{"formula": "H6SeSBr2", "sg": "R3m", "xc": "vdW-DF3-opt1", "remark": "doubtful: it relaxed to a cell whose proportions differ from the given one's by over 8%", "formation energy [eV/atom]": -0.3}